Calculated properties

- diamond (C), substitutional Pt atom (PtC), charge state +1, 1 unpaired electron: DFT (r2SCAN) (remark: rough, as its electronic state depends on the k-points; the force constants are rough) on-site force constant of Pt along the softest direction 46.7 eV/Å², intermediate principal on-site spring constant k_mid of platinum 46.7 eV/Å², on-site force constant of Pt along the stiffest direction 49.9 eV/Å²